Calculated properties

| compound | case | functional | remark | nearest-neighbor distance of the O atom, to Ga, charge state 0 [Å] | IAO charge of the O atom, charge state 0 [e] |
|---|---|---|---|---|---|
| an N dangling bond (backed by three Ga) with O in place of the N near the interface of SiO2 on the polar faces of GaN | 1.1 Å into the GaN from interface 2, the N face, (000-1), of GaN against SiO2 | DFT-HSE06 | one site in one model | 1.870 | -0.74 |